Simulation summary

## Hf3Au (space group Pm-3n)
PET-OMat-S (machine-learned potential) results
remark: without LO-TO splitting
highest zone-center phonon frequency: 198 cm⁻¹